- reactant complex (RC) for the abstraction Al(CH3)3(g) + NH2(g) → Al(CH2)(CH3)2(g) + NH3(g), 2S+1 = 2: r2SCAN-D4//ωB97X-D3(BJ) (remark: not checked against measurements) ΔH_298 with respect to the isolated reactants -140.5 kJ mol⁻¹
- the reactant complex of the gas-phase abstraction W(CH3)6 + Cl → W(CH2)(CH3)5 + HCl, doublet: PBE0-D3(BJ)//ωB97X-D3(BJ) (remark: not checked against measurements) ΔH_298 with respect to the isolated reactants -54.9 kJ mol⁻¹